Calculations on MgTi(BO3)2 (R-3) (temperature: 300) with Boltzmann equation in r2SCAN yield a lattice thermal conductivity (κ_xx + κ_yy + κ_zz)/3 at 300 K (r2SCAN, BTE) of 12.85 W/mK, a worst-direction phonon thermal conductivity k_ph at 300 K (Boltzmann transport, r2SCAN) of 9.71 W/mK, a highest-to-lowest directional ratio of lattice thermal conductivity κ_l at 300 K obtained by solving the BTE with r2SCAN force constants of 1.49, a mean relative spectral width of the phonon modes at 300 K from Boltzmann transport theory at the r²SCAN level of 1.01 % and a ratio of coherence conductivity κ_c to total lattice thermal conductivity κ_L at 300 K (BTE with the r2SCAN functional) of 2.68 %.
Calculations on the (110) face of Mo2Tc (No. 131) with r2SCAN+rVV10 yield a surface energy of 3.6 J/m2.
With r2SCAN+rVV10, we obtain for CSe2 (No. 122) a theoretical density of 4.98 g cm⁻³, a formation energy ΔE_cp relative to the most competing phases of 709 meV per atom and an E_coh per atom of 3.66 eV atom⁻¹.
With DFT-r2SCAN, we obtain for HgIn2Se4 (P-42m) an electronic contribution to the dielectric constant from r2SCAN of 7.66.
With r2SCAN+rVV10, we obtain for Ca2LaY5Te8 (No. 12) an E_form of -1.7 eV atom⁻¹.
Calculations on Lu2TiO5 (Cmcm) with DFT-r2SCAN yield a high-frequency relative permittivity of 4.16, a lowest zone-centre optical mode frequency of -118 cm-1 and a maximum zone-center phonon frequency with LO-TO splitting of 810 cm-1.
Calculations on AgCu2PSe4 (No. 31) (temperature: 300) with Boltzmann equation in PET-MAD, on a structure that the potential relaxed and DFT didn't yield a coherence fraction κ_C/κ_L at 300 K (MLIP, BTE) of 22.16 %, a fraction of the scattering of heat-carrying phonons arising from four-phonon (4ph) processes at 300 K in a Boltzmann transport calculation with a machine learning interatomic potential (MLIP) of 21.2 %, a phonon MFP at 50% of cumulative κ_L at 300 K from the Boltzmann transport equation with an MLIP of 19.6 nm, an a-axis lattice thermal conductivity at 300 K (BTE, machine-learned potential) of 0.60 W/mK, a κ_lat along the b axis at 300 K from the phonon Boltzmann equation with a machine-learned potential of 0.73 W/mK and a MLIP-based BTE lattice thermal conductivity along c at 300 K of 0.67 W/mK.
With r2SCAN+rVV10, we obtain for Sc4O2S3 (No. 194) a net spin moment of 0.0 μB/atom.